Relaxed structures from a DFT study of the N-terminated rock-salt TaN(111) / C11b MoSi2(110) junction

They can include metastable forms and reference structures, such as a clean host or a free molecule. Learned potentials proposed many of the starting structures, and made any amorphous part.

The stack (Mo15N28Si30Ta28), relaxed in r2SCAN under constraints:
101
Lattice="8.031 0 0 -4.0247 6.9497 0 0 0 34" pbc="T T F"
Ta 1.72 0.341 6.5
Ta 6.881 1.333 6.5
Ta 4.012 2.326 6.5
Ta 1.142 3.319 6.5
Ta -1.727 4.312 6.5
Ta 3.434 5.305 6.5
Ta 0.565 6.298 6.5
N 3.44 0.67 7.818
N 0.571 1.663 7.818
N 5.732 2.656 7.818
N 2.863 3.649 7.818
N -0.007 4.642 7.818
N -2.876 5.634 7.818
N 2.285 6.627 7.818
Ta 0 0.007 9.135
Ta 5.161 1 9.135
Ta 2.291 1.993 9.135
Ta -0.578 2.986 9.135
Ta 4.583 3.979 9.135
Ta 1.714 4.971 9.135
Ta -1.156 5.964 9.135
N 1.72 0.337 10.453
N 6.882 1.33 10.453
N 4.012 2.323 10.453
N 1.143 3.315 10.453
N -1.727 4.308 10.453
N 3.434 5.301 10.453
N 0.565 6.294 10.453
Ta 3.441 0.667 11.77
Ta 0.571 1.66 11.77
Ta 5.733 2.652 11.77
Ta 2.863 3.645 11.77
Ta -0.006 4.638 11.77
Ta -2.876 5.631 11.77
Ta 2.285 6.624 11.77
N 0 0.004 13.088
N 5.161 0.996 13.088
N 2.292 1.989 13.088
N -0.578 2.982 13.088
N 4.584 3.975 13.088
N 1.714 4.968 13.088
N -1.155 5.961 13.088
Ta 6.879 1.335 14.303
Ta 0.566 6.251 14.308
Ta -1.788 4.308 14.442
Ta 3.429 5.264 14.397
Ta 1.653 0.469 14.478
Ta 1.209 3.279 14.534
Ta 3.848 2.459 14.61
N 3.494 0.545 15.475
N 5.7 2.655 15.497
N -0.044 4.672 15.501
N -2.848 5.698 15.51
N 2.262 6.681 15.464
N 0.341 1.619 15.742
N 2.777 3.994 15.886
Si 3.676 0.089 17.257
Si 2.206 6.793 17.286
Si -0.204 2.157 17.43
Mo 0.957 4.458 17.54
Si 3.64 4.499 17.479
Mo -2.954 6.757 17.527
Mo 5.088 2.311 17.584
Si 2.368 2.137 17.795
Si -1.641 4.515 17.759
Si 4.424 1.047 19.726
Mo 7.074 1.032 19.716
Si 0.38 3.389 19.749
Si 1.67 5.66 19.696
Si 4.369 5.71 19.736
Si 1.698 0.971 19.815
Si 5.695 3.327 19.807
Mo 3.05 3.385 19.79
Mo -0.969 5.693 19.81
Si -0.315 2.176 21.987
Si 2.389 2.227 22.01
Mo 5.057 2.2 22.012
Si -1.619 4.549 21.998
Mo 1.046 4.52 22.011
Si 3.706 4.511 22.021
Mo -2.986 6.837 22.019
Si -0.301 6.822 22.021
Si 2.387 6.855 21.978
Si 1.702 1.026 24.251
Mo 7.068 1.046 24.251
Si 4.402 1.067 24.251
Si 5.714 3.342 24.251
Si 0.384 3.383 24.251
Mo 3.049 3.363 24.251
Mo -0.97 5.679 24.251
Si 1.696 5.659 24.251
Si 4.396 5.7 24.251
Si -0.308 2.184 26.497
Si 2.393 2.225 26.497
Mo 5.058 2.204 26.497
Si -1.625 4.541 26.497
Mo 1.04 4.521 26.497
Si 3.705 4.5 26.497
Mo -2.979 6.837 26.497
Si -0.314 6.817 26.497
Si 2.387 6.858 26.497

The stack (Mo15N28Si30Ta28), relaxed in r2SCAN under constraints:
101
Lattice="8.031 0 0 -4.0247 6.9497 0 0 0 34" pbc="T T F"
Ta 1.72 0.341 6.5
Ta 6.881 1.333 6.5
Ta 4.012 2.326 6.5
Ta 1.142 3.319 6.5
Ta -1.727 4.312 6.5
Ta 3.434 5.305 6.5
Ta 0.565 6.298 6.5
N 3.44 0.67 7.818
N 0.571 1.663 7.818
N 5.732 2.656 7.818
N 2.863 3.649 7.818
N -0.007 4.642 7.818
N -2.876 5.634 7.818
N 2.285 6.627 7.818
Ta 0 0.007 9.135
Ta 5.161 1 9.135
Ta 2.291 1.993 9.135
Ta -0.578 2.986 9.135
Ta 4.583 3.979 9.135
Ta 1.714 4.971 9.135
Ta -1.156 5.964 9.135
N 1.72 0.337 10.453
N 6.882 1.33 10.453
N 4.012 2.323 10.453
N 1.143 3.315 10.453
N -1.727 4.308 10.453
N 3.434 5.301 10.453
N 0.565 6.294 10.453
Ta 3.441 0.667 11.77
Ta 0.571 1.66 11.77
Ta 5.733 2.652 11.77
Ta 2.863 3.645 11.77
Ta -0.006 4.638 11.77
Ta -2.876 5.631 11.77
Ta 2.285 6.624 11.77
N 0 0.004 13.088
N 5.161 0.996 13.088
N 2.292 1.989 13.088
N -0.578 2.982 13.088
N 4.584 3.975 13.088
N 1.714 4.968 13.088
N -1.155 5.961 13.088
Ta 6.887 1.317 14.331
Ta 3.486 5.299 14.345
Ta 1.671 0.373 14.437
Ta -1.708 4.329 14.417
Ta 0.528 6.134 14.411
Ta 3.972 2.345 14.503
Ta 1.045 3.386 14.507
N 3.497 0.598 15.495
N 5.688 2.607 15.462
N 2.806 3.709 15.522
N 2.351 6.625 15.471
N -2.871 5.683 15.562
N 0.471 1.629 15.669
N -0.129 4.652 15.855
Si 3.939 0.214 17.291
Si 2.479 6.763 17.285
Si 0.091 2.097 17.428
Si -1.103 4.477 17.488
Mo -2.612 6.727 17.526
Mo 5.452 2.305 17.64
Mo 1.506 4.338 17.562
Si 4.137 4.504 17.717
Si 2.751 2.213 17.808
Si 2.088 5.613 19.706
Si 2.115 0.945 19.816
Mo -0.545 0.995 19.757
Si 4.831 1.019 19.76
Si -1.884 3.317 19.798
Si 0.802 3.326 19.756
Mo -0.548 5.631 19.758
Si -3.229 5.687 19.781
Mo 3.473 3.333 19.873
Si 0.098 2.137 21.997
Si 2.805 2.177 22.042
Mo 5.478 2.158 22.034
Si -1.198 4.506 21.999
Mo 1.45 4.483 22.027
Si 4.13 4.472 22.047
Mo -2.561 6.792 22.036
Si 0.114 6.772 22.01
Si 2.797 6.813 21.997
Mo -0.546 1.003 24.266
Si 2.119 0.983 24.266
Si 4.82 1.024 24.266
Si -1.899 3.299 24.266
Si 0.802 3.34 24.266
Mo 3.467 3.32 24.266
Mo -0.552 5.636 24.266
Si 2.113 5.616 24.266
Si -3.217 5.657 24.266
Si 0.11 2.141 26.511
Si 2.811 2.182 26.511
Mo 5.476 2.162 26.511
Si -1.208 4.499 26.511
Mo 1.457 4.478 26.511
Si 4.123 4.458 26.511
Mo -2.561 6.795 26.511
Si 0.104 6.774 26.511
Si 2.805 6.815 26.511

The stack (Mo15N28Si30Ta28), relaxed in r2SCAN under constraints:
101
Lattice="8.031 0 0 -4.0247 6.9497 0 0 0 34" pbc="T T F"
Ta 1.72 0.341 6.5
Ta 6.881 1.333 6.5
Ta 4.012 2.326 6.5
Ta 1.142 3.319 6.5
Ta -1.727 4.312 6.5
Ta 3.434 5.305 6.5
Ta 0.565 6.298 6.5
N 3.44 0.67 7.818
N 0.571 1.663 7.818
N 5.732 2.656 7.818
N 2.863 3.649 7.818
N -0.007 4.642 7.818
N -2.876 5.634 7.818
N 2.285 6.627 7.818
Ta 0 0.007 9.135
Ta 5.161 1 9.135
Ta 2.291 1.993 9.135
Ta -0.578 2.986 9.135
Ta 4.583 3.979 9.135
Ta 1.714 4.971 9.135
Ta -1.156 5.964 9.135
N 1.72 0.337 10.453
N 6.882 1.33 10.453
N 4.012 2.323 10.453
N 1.143 3.315 10.453
N -1.727 4.308 10.453
N 3.434 5.301 10.453
N 0.565 6.294 10.453
Ta 3.441 0.667 11.77
Ta 0.571 1.66 11.77
Ta 5.733 2.652 11.77
Ta 2.863 3.645 11.77
Ta -0.006 4.638 11.77
Ta -2.876 5.631 11.77
Ta 2.285 6.624 11.77
N 0 0.004 13.088
N 5.161 0.996 13.088
N 2.292 1.989 13.088
N -0.578 2.982 13.088
N 4.584 3.975 13.088
N 1.714 4.968 13.088
N -1.155 5.961 13.088
Ta 6.838 1.324 14.316
Ta -1.734 4.314 14.439
Ta 3.424 5.27 14.371
Ta 0.559 6.245 14.369
Ta 1.738 0.365 14.461
Ta 3.929 2.432 14.538
Ta 1.256 3.339 14.477
N 3.49 0.637 15.396
N 0.444 1.669 15.513
N 5.732 2.642 15.537
N 0.01 4.625 15.542
N -2.85 5.69 15.517
N 2.291 6.635 15.515
N 2.876 3.825 15.837
Si 0.077 1.774 17.317
Si 2.415 6.555 17.342
Si 3.693 4.172 17.496
Mo 5.116 1.976 17.595
Mo 1.04 4.188 17.609
Mo -2.811 6.354 17.671
Si -0.201 6.511 17.702
Si 2.527 1.722 17.827
Si -1.537 4.132 17.811
Si 4.518 0.719 19.841
Mo 7.157 0.691 19.811
Si 0.466 3.039 19.794
Si 5.786 2.96 19.85
Si 1.781 5.313 19.784
Si 4.465 5.341 19.827
Si 1.766 0.645 19.893
Mo 3.132 3.028 19.856
Mo -0.87 5.342 19.905
Si -0.224 1.83 22.063
Si 2.473 1.88 22.084
Mo 5.142 1.856 22.094
Si -1.537 4.185 22.091
Mo 1.132 4.168 22.091
Si 3.79 4.157 22.093
Mo -2.895 6.484 22.1
Si -0.215 6.472 22.101
Si 2.48 6.51 22.05
Si 1.789 0.675 24.33
Si 4.49 0.716 24.33
Mo 7.155 0.696 24.33
Si 0.471 3.033 24.33
Mo 3.136 3.012 24.33
Si 5.802 2.992 24.33
Mo -0.882 5.329 24.33
Si 1.783 5.308 24.33
Si 4.484 5.349 24.33
Si -0.22 1.833 26.576
Si 2.48 1.874 26.576
Mo 5.146 1.854 26.576
Si 3.792 4.15 26.576
Si -1.538 4.191 26.576
Mo 1.127 4.17 26.576
Mo -2.891 6.487 26.576
Si -0.226 6.466 26.576
Si 2.474 6.507 26.576

The stack (Mo15N28Si30Ta28), relaxed in r2SCAN under constraints:
101
Lattice="8.031 0 0 -4.0247 6.9497 0 0 0 34" pbc="T T F"
Ta 1.72 0.341 6.5
Ta 6.881 1.333 6.5
Ta 4.012 2.326 6.5
Ta 1.142 3.319 6.5
Ta -1.727 4.312 6.5
Ta 3.434 5.305 6.5
Ta 0.565 6.298 6.5
N 3.44 0.67 7.818
N 0.571 1.663 7.818
N 5.732 2.656 7.818
N 2.863 3.649 7.818
N -0.007 4.642 7.818
N -2.876 5.634 7.818
N 2.285 6.627 7.818
Ta 0 0.007 9.135
Ta 5.161 1 9.135
Ta 2.291 1.993 9.135
Ta -0.578 2.986 9.135
Ta 4.583 3.979 9.135
Ta 1.714 4.971 9.135
Ta -1.156 5.964 9.135
N 1.72 0.337 10.453
N 6.882 1.33 10.453
N 4.012 2.323 10.453
N 1.143 3.315 10.453
N -1.727 4.308 10.453
N 3.434 5.301 10.453
N 0.565 6.294 10.453
Ta 3.441 0.667 11.77
Ta 0.571 1.66 11.77
Ta 5.733 2.652 11.77
Ta 2.863 3.645 11.77
Ta -0.006 4.638 11.77
Ta -2.876 5.631 11.77
Ta 2.285 6.624 11.77
N 0 0.004 13.088
N 5.161 0.996 13.088
N 2.292 1.989 13.088
N -0.578 2.982 13.088
N 4.584 3.975 13.088
N 1.714 4.968 13.088
N -1.155 5.961 13.088
Ta 1.779 0.374 14.361
Ta 3.969 2.336 14.444
Ta 1.15 3.331 14.391
Ta -1.724 4.228 14.372
Ta 3.398 5.289 14.405
Ta 0.574 6.289 14.403
Ta 6.815 1.196 14.478
N 0.55 1.648 15.406
N -2.761 5.662 15.455
N -0.083 4.593 15.639
N 3.447 0.662 15.705
N 5.683 2.61 15.652
N 2.804 3.736 15.717
N 2.27 6.469 15.765
Si -2.425 6.015 17.253
Mo 0.514 6.153 17.285
Si 3.162 1.391 17.403
Si 1.987 3.644 17.406
Si -0.669 3.894 17.378
Si 3.117 6.325 17.447
Si 5.936 1.617 17.485
Mo 4.55 3.668 17.486
Mo 0.501 1.544 17.559
Mo 2.554 0.303 19.631
Si 5.206 0.312 19.642
Si 3.904 2.641 19.642
Si -2.828 4.914 19.599
Si -0.129 5.005 19.598
Mo 2.523 4.975 19.589
Si -0.121 0.349 19.691
Si 1.188 2.644 19.688
Mo -1.46 2.664 19.697
Mo 0.545 1.482 21.901
Si 3.196 1.457 21.869
Si 5.902 1.512 21.887
Si -0.813 3.794 21.89
Si 1.887 3.829 21.885
Mo 4.532 3.81 21.886
Si -2.138 6.131 21.881
Mo 0.537 6.116 21.886
Si 3.193 6.093 21.882
Si -0.12 0.348 24.13
Mo 2.545 0.328 24.13
Si 5.21 0.307 24.13
Mo -1.473 2.644 24.13
Si 1.192 2.624 24.13
Si 3.892 2.665 24.13
Si -2.827 4.941 24.13
Si -0.126 4.981 24.13
Mo 2.539 4.961 24.13
Mo 0.536 1.486 26.375
Si 3.201 1.466 26.375
Si 5.902 1.507 26.375
Si -0.817 3.782 26.375
Si 1.883 3.823 26.375
Mo 4.548 3.803 26.375
Si -2.135 6.14 26.375
Mo 0.53 6.119 26.375
Si 3.195 6.099 26.375

The stack (Mo14N28Si28Ta28), relaxed in r2SCAN under constraints:
98
Lattice="8.031 0 0 -4.0247 6.9497 0 0 0 34" pbc="T T F"
Ta 1.72 0.341 6.5
Ta 6.881 1.333 6.5
Ta 4.012 2.326 6.5
Ta 1.142 3.319 6.5
Ta -1.727 4.312 6.5
Ta 3.434 5.305 6.5
Ta 0.565 6.298 6.5
N 3.44 0.67 7.818
N 0.571 1.663 7.818
N 5.732 2.656 7.818
N 2.863 3.649 7.818
N -0.007 4.642 7.818
N -2.876 5.634 7.818
N 2.285 6.627 7.818
Ta 0 0.007 9.135
Ta 5.161 1 9.135
Ta 2.291 1.993 9.135
Ta -0.578 2.986 9.135
Ta 4.583 3.979 9.135
Ta 1.714 4.971 9.135
Ta -1.156 5.964 9.135
N 1.72 0.337 10.453
N 6.882 1.33 10.453
N 4.012 2.323 10.453
N 1.143 3.315 10.453
N -1.727 4.308 10.453
N 3.434 5.301 10.453
N 0.565 6.294 10.453
Ta 3.441 0.667 11.77
Ta 0.571 1.66 11.77
Ta 5.733 2.652 11.77
Ta 2.863 3.645 11.77
Ta -0.006 4.638 11.77
Ta -2.876 5.631 11.77
Ta 2.285 6.624 11.77
N 0 0.004 13.088
N 5.161 0.996 13.088
N 2.292 1.989 13.088
N -0.578 2.982 13.088
N 4.584 3.975 13.088
N 1.714 4.968 13.088
N -1.155 5.961 13.088
Ta 1.713 0.342 14.263
Ta 6.837 1.309 14.422
Ta 3.988 2.315 14.396
Ta 1.147 3.293 14.444
Ta 0.56 6.348 14.377
Ta -1.755 4.111 14.544
Ta 3.35 5.296 14.5
N -2.842 5.616 15.357
N 3.364 0.741 15.591
N 0.539 1.591 15.562
N 0.023 4.658 15.575
N 2.318 6.515 15.613
N 5.717 2.643 15.723
N 2.851 3.586 15.683
Mo 5.37 0.857 16.818
Si 0.244 0.913 17.207
Si -0.23 5.207 17.228
Si 2.838 0.54 17.296
Si 3.333 3.821 17.41
Mo -2.732 5.511 17.364
Si 6.065 1.95 19.174
Si 0.648 2.042 19.238
Si 0.75 6.609 19.189
Mo 3.407 1.943 19.285
Si 1.924 4.304 19.282
Mo 3.333 6.587 19.303
Si 4.811 4.181 19.391
Mo -0.658 4.294 19.429
Si -2.001 6.611 19.476
Si 0.018 0.777 21.492
Mo 1.395 3.101 21.544
Si 0.029 5.426 21.545
Si 2.718 5.44 21.524
Si 2.73 0.828 21.568
Mo 5.381 0.805 21.554
Si -1.308 3.092 21.572
Si 4.033 3.097 21.567
Mo -2.658 5.428 21.601
Mo 3.376 1.949 23.796
Si 6.041 1.928 23.796
Si 0.711 1.969 23.796
Si 2.023 4.245 23.796
Mo -0.642 4.265 23.796
Si 4.723 4.286 23.796
Si -1.996 6.561 23.796
Si 0.705 6.602 23.796
Mo 3.37 6.582 23.796
Si 0.02 0.77 26.042
Si 2.72 0.811 26.042
Mo 5.385 0.79 26.042
Si -1.298 3.127 26.042
Mo 1.367 3.107 26.042
Si 4.032 3.086 26.042
Mo -2.652 5.423 26.042
Si 0.013 5.403 26.042
Si 2.714 5.444 26.042

The stack (Mo14N28Si28Ta28), relaxed in r2SCAN under constraints:
98
Lattice="8.031 0 0 -4.0247 6.9497 0 0 0 34" pbc="T T F"
Ta 1.72 0.341 6.5
Ta 6.881 1.333 6.5
Ta 4.012 2.326 6.5
Ta 1.142 3.319 6.5
Ta -1.727 4.312 6.5
Ta 3.434 5.305 6.5
Ta 0.565 6.298 6.5
N 3.44 0.67 7.818
N 0.571 1.663 7.818
N 5.732 2.656 7.818
N 2.863 3.649 7.818
N -0.007 4.642 7.818
N -2.876 5.634 7.818
N 2.285 6.627 7.818
Ta 0 0.007 9.135
Ta 5.161 1 9.135
Ta 2.291 1.993 9.135
Ta -0.578 2.986 9.135
Ta 4.583 3.979 9.135
Ta 1.714 4.971 9.135
Ta -1.156 5.964 9.135
N 1.72 0.337 10.453
N 6.882 1.33 10.453
N 4.012 2.323 10.453
N 1.143 3.315 10.453
N -1.727 4.308 10.453
N 3.434 5.301 10.453
N 0.565 6.294 10.453
Ta 3.441 0.667 11.77
Ta 0.571 1.66 11.77
Ta 5.733 2.652 11.77
Ta 2.863 3.645 11.77
Ta -0.006 4.638 11.77
Ta -2.876 5.631 11.77
Ta 2.285 6.624 11.77
N 0 0.004 13.088
N 5.161 0.996 13.088
N 2.292 1.989 13.088
N -0.578 2.982 13.088
N 4.584 3.975 13.088
N 1.714 4.968 13.088
N -1.155 5.961 13.088
Ta 6.88 1.309 14.286
Ta 3.978 2.354 14.357
Ta -1.769 4.327 14.402
Ta 0.62 6.234 14.414
Ta 1.735 0.321 14.524
Ta 1.23 3.343 14.468
Ta 3.342 5.153 14.538
N -2.879 5.624 15.419
N 3.454 0.629 15.501
N 0.555 1.623 15.515
N 5.753 2.674 15.504
N -0.088 4.628 15.564
N 2.377 6.667 15.632
N 2.895 3.501 15.826
Si 6.703 0.224 17.347
Si 5.729 2.456 17.294
Mo 4.242 0.359 17.41
Mo 0.328 2.286 17.423
Si 3.199 2.662 17.38
Si -0.142 4.704 17.401
Si 3.672 3.896 19.405
Mo 2.277 1.513 19.474
Mo -1.711 3.766 19.485
Si 0.989 3.79 19.487
Si -3.082 6.055 19.522
Si -0.448 6.124 19.465
Si -0.357 1.361 19.556
Si 4.966 1.451 19.568
Mo 2.303 6.097 19.594
Si 1.626 0.317 21.733
Si 6.962 0.265 21.746
Si 2.953 2.604 21.684
Si 5.649 2.639 21.733
Si -1.072 4.914 21.73
Mo 4.285 0.294 21.761
Mo 0.274 2.619 21.754
Si 1.614 4.928 21.759
Mo 4.308 4.917 21.765
Mo 2.284 1.448 23.988
Si 4.949 1.427 23.988
Si -0.381 1.468 23.988
Si 0.93 3.744 23.988
Mo -1.735 3.764 23.988
Si 3.631 3.785 23.988
Si -3.088 6.06 23.988
Si -0.388 6.101 23.988
Mo 2.278 6.081 23.988
Si 1.628 0.31 26.233
Mo 4.293 0.289 26.233
Si 6.958 0.269 26.233
Mo 0.274 2.606 26.233
Si 2.94 2.585 26.233
Si 5.64 2.626 26.233
Si -1.079 4.902 26.233
Si 1.622 4.943 26.233
Mo 4.287 4.923 26.233
